Computed values

ZnMgSe2 (Pmc2_1)
functional: HSE06
cell volume per atom: 24.7 Å^3/atom

scandium niobate (ScNbO4) (C2/c)
functional: PBEsol
cell volume per atom: 10.8 Å^3/atom

Y2Pt10In3Ga (Amm2)
functional: r²SCAN
cell volume per atom: 17.1 Å^3/atom

La2GeBr2 (P-3m1)
functional: LDA
cell volume per atom: 31.1 Å^3/atom

Ba2PtCuAl4 (Amm2)
functional: SevenNet-l3i5 (machine-learned potential)
cell volume per atom: 24.4 Å^3/atom

HfTa3C3Si (R3m)
functional: PBEsol
cell volume per atom: 12.7 Å^3/atom

BaCuAg2In (I4mm)
functional: PET-OMat-S (machine-learned potential)
cell volume per atom: 25.1 Å^3/atom

BeCd5Te6 (P3m1)
functional: HSE06
cell volume per atom: 33.2 Å^3/atom

NbMnPtAl (F-43m)
functional: LDA
cell volume per atom: 14.1 Å^3/atom

Ag12Al5In (P-62m)
functional: HSE06
cell volume per atom: 17.2 Å^3/atom

FeRhNi4 (Amm2), under biaxial strain of -1% in the (001) plane
functional: PET-OMat-S (machine-learned potential)
cell volume per atom: 11.4 Å^3/atom

Cd3Mg2Se4Te (Imm2)
functional: r²SCAN
cell volume per atom: 28.9 Å^3/atom

CoPd2IrGe8 (C2)
functional: r²SCAN
cell volume per atom: 16.2 Å^3/atom

MgCd3O4 (Cmmm), atomic ordering with Imma symmetry
functional: r²SCAN
cell volume per atom: 12.2 Å^3/atom

CGa4I6O (R3m), at 1 GPa
functional: vdW-DF3-opt2
cell volume per atom: 32.2 Å^3/atom

Ta2NbMo6 (C2/m)
functional: HSE06
cell volume per atom: 16.1 Å^3/atom